First-principles data

We ran r2SCAN+rVV10 on a-Si0.58B0.32P0.1O1.89 (remark: a learned potential made the glass) and found that its density is 2.149 g/cm³, its Young's modulus is 50.7 GPa, its mean coordination of the cations is 3.69, its mean bond length is 1.545 Å and its formation energy is -2.76 eV/atom.
We ran r2SCAN with HSE06's shift on a-Sb0.05Te0.72Se0.23 (remark: a learned potential made the glass) and found that its refractive index at 1550 nm is 4.731.
We ran r2SCAN with HSE06's shift on a-As0.15Sb0.4Se0.33S0.12 (remark: a learned potential made the glass) and found that its refractive index at 1550 nm is 3.701.
We ran r2SCAN with HSE06's shift on a-As0.05Te0.59S0.36 (remark: a learned potential made the glass) and found that its refractive index at 1550 nm is 4.079.
When a-B0.55N0.45 (density 2.973 g/cm³) is calculated with r2SCAN with HSE06's shift (remark: a learned potential made the glass; this method failed a lab check: refractive index), the refractive index at 633 nm is 2.380.
When a-Hf0.64Si0.3Ti0.06O2 is calculated with r2SCAN+rVV10 (remark: a learned potential made the glass), the density is 6.840 g/cm³, the Young's modulus is 116 GPa, the mean coordination of the cations is 5.51, the mean bond length is 1.989 Å and the formation energy is -3.44 eV/atom.
We ran DFT-r2SCAN on amorphous silicon aluminum oxynitride (Al/(Si+Al) = 0.36, N/(N+O) = 0.2) (remark: a learned potential made the glass) and found that its static dielectric constant is 6.41.
When amorphous Si64B36 oxynitride with 14% N is calculated with r2SCAN with HSE06's shift (remark: a learned potential made the glass), the calculated Tauc gap is 6.29 eV and the refractive index at 633 nm is 1.516.
When a-Ag0.15Sn0.1Te0.75 is calculated with r2SCAN+rVV10 (remark: a learned potential made the glass), the density is 6.447 g/cm³, the Young's modulus is 28.8 GPa, the mean coordination is 3.34, the mean bond length is 2.897 Å and the formation energy is 0.0182 eV/atom.
We ran r2SCAN with HSE06's shift on a-Ge0.43Si0.15Sb0.07S0.35 (remark: a learned potential made the glass; this method failed a lab check: Tauc gap, between like materials) and found that its calculated Tauc gap is 0.923 eV.
We ran DFT-HSE06 on a-Al0.44La0.36Si0.2O1.6 (remark: a learned potential made the glass) and found that its calculated gap with tail states is 5.44 eV.
We ran r2SCAN with HSE06's shift on a-Ge0.33Se0.67 (remark: a learned potential made the glass) and found that its refractive index at 1550 nm is 2.484.
We ran r2SCAN with HSE06's shift on a-Ge0.5Si0.08S0.42 (remark: a learned potential made the glass) and found that its refractive index at 1550 nm is 3.541.
We ran r2SCAN with HSE06's shift on a-Ge0.28Sb0.42Se0.3 (remark: a learned potential made the glass) and found that its refractive index at 1550 nm is 4.850.
We ran DFT-HSE06 on amorphous silicon aluminum strontium oxynitride (Al/(Si+Al+Sr) = 0.405, Sr/(Si+Al+Sr) = 0.1, N/(N+O) = 0.3) (remark: a learned potential made the glass) and found that its calculated gap with tail states is 4.34 eV.
We ran r2SCAN with HSE06's shift on amorphous Zn52Si30W18 oxide (remark: a learned potential made the glass) and found that its calculated Tauc gap is 4.16 eV and its refractive index at 633 nm is 1.800.
When a-B0.19C0.81 (density 2.933 g/cm³) is calculated with r2SCAN+rVV10 (remark: a learned potential made the glass), the Young's modulus is 590 GPa, the mean coordination is 3.81, the mean bond length is 1.560 Å, the formation energy is 0.534 eV/atom and the pressure is 5.4 GPa.
When a-Si0.58Al0.24B0.18O1.79 is calculated with DFT-r2SCAN (remark: a learned potential made the glass), the static dielectric constant is 4.23.
We ran DFT-r2SCAN on amorphous silicon aluminum oxynitride (Al/(Si+Al) = 0.14, N/(N+O) = 0.86) (remark: a learned potential made the glass) and found that its static dielectric constant is 8.11.
We ran r2SCAN+rVV10 on a-Si0.36B0.35Na0.29O1.39 (remark: a learned potential made the glass) and found that its mean bond length is 1.831 Å and its formation energy is -2.64 eV/atom.
We ran r2SCAN+D3 on a-Ge0.18As0.27Te0.396Se0.154 (remark: a learned potential made the glass) and found that its formation energy is 0.0355 eV/atom.
We ran DFT-r2SCAN on amorphous B38Si32Al30 oxynitride with 50% N (remark: a learned potential made the glass) and found that its static dielectric constant is 6.97.
We ran DFT-r2SCAN on a-Si0.56B0.38Ca0.06O1.75 (remark: a learned potential made the glass) and found that its static dielectric constant is 3.94.
When amorphous Hf61Si39 oxide is calculated with r2SCAN+rVV10 (remark: a learned potential made the glass), the density is 6.662 g/cm³, the Young's modulus is 116 GPa, the mean coordination of the cations is 5.38, the mean bond length is 1.963 Å and the formation energy is -3.40 eV/atom.